| Crystal | System | Theory | Remark | Result |
|---|---|---|---|---|
| amorphous Ga-Zn oxide (Ga:Zn = 1:1) | O atom (bonded to 1 Ga and 2 Zn; 3.65 Å from the defect) at interstitial H (charge +1; as a hydroxyl; nearest metals Zn at 2.3 Å, Zn at 2.3 Å, Ga at 2.4 Å, Zn at 2.5 Å and Ga at 3.0 Å) | r²SCAN | such values missed their lab check; a learned potential made the glass | C_Q(¹⁷O) 6.15 MHz; EFG tensor asymmetry 0.47 |
| amorphous mixed oxide of indium, gallium and zinc in the atomic proportions 1:4:1 | O atom (bonded to 2 Ga and 1 Zn; 3.46 Å from the defect) at interstitial H (charge +1; as a hydroxyl; nearest metals Ga at 2.3 Å, Ga at 2.6 Å, In at 2.7 Å, Zn at 3.0 Å and Ga at 3.2 Å) | LAK on r²SCAN geometries | such values missed their lab check; a learned potential made the glass | C_Q(¹⁷O) -4.42 MHz |
| amorphous indium-gallium oxide (2:1 In:Ga) | O atom (bonded to 2 In and 1 Ga at 1.90 to 2.22 Å), defect-free, quenched sample 8 | r²SCAN with semicore states | such values missed their lab check; a learned potential made the glass | C_Q(¹⁷O) 2.77 MHz |
| amorphous indium-gallium oxide (1:5 In:Ga) | O atom (bonded to 1 In and 2 Ga; 3.32 Å from the defect) at interstitial H (charge -1; as a hydroxyl; nearest metals Ga at 2.6 Å, Ga at 2.7 Å, Ga at 2.8 Å, Ga at 2.9 Å and Ga at 3.0 Å) | r²SCAN | such values missed their lab check; a learned potential made the glass; metals trap two of the electrons, and in HSE06 such forms are almost never as stable as charge +1; includes a lasting rearrangement of the glass | C_Q(¹⁷O) 3.59 MHz; EFG tensor asymmetry 0.61 |